With HSE06 on r2SCAN geometries, we obtain for an O atom (bonded to 1 In, 1 Ga and 2 Zn at 1.83 to 2.30 Å) in amorphous multicomponent oxide with In, Ga and Zn cations in a mole ratio of 1:3:2 (defect-free, melt-quenched sample 5) (remark: such values missed their lab check; a learned potential made the glass) a ¹⁷O quadrupolar coupling constant C_Q of -3.31 MHz.
With harmonic transition-state theory on optB88-vdW//rev-vdW-DF2, we obtain for NiCl2* + Si* → NiCl* + SiCl* on δ-Ni2Si(100) (Ni termination, b < a < c) (remark: the same calculation in rev-vdW-DF2 missed its lab check on barriers; the surface itself rearranges; the saddle is only one stage's, and another may be higher; DFT didn't follow the whole path) a log10 of the forward rate constant in s⁻¹ at 200 °C, per site at unit coverages of 10.0, a log10 of the forward rate constant in s⁻¹ at 300 °C, per site at unit coverages of 10.5 and a log10 of the forward rate constant in s⁻¹ at 400 °C, per site at unit coverages of 10.8.